Computed values

Compound  Symmetry  Method  Formation energy [eV per atom]
TiSiC2  R3m  PET-OMat-S (machine-learned potential)  -0.08
O2S2Sb4SeTe  Cm, no. 8  BEEF-vdW  -0.62
ordered Mg0.25Zn0.75Se  Amm2, no. 38  GGA-PBEsol  -0.75
Co8PtRh  P4/m, no. 83  GGA-PBEsol  0.02